Simulation summary

When the gas-phase reaction BMe2(dmae) → BMe2 + dmae (dmae: 2-dimethylaminoethoxo) is calculated with PBE0-D3(BJ), the B-O distance to the leaving ligand in the reactant is 1.460 Å, the B-N distance to the leaving ligand in the reactant is 1.722 Å, the total Wiberg-Mayer bond order to the leaving ligand is 1.48, the Bader charge on the leaving ligand in the reactant is -0.73 e and the electronic dissociation energy to unrelaxed fragments is 649 kJ/mol.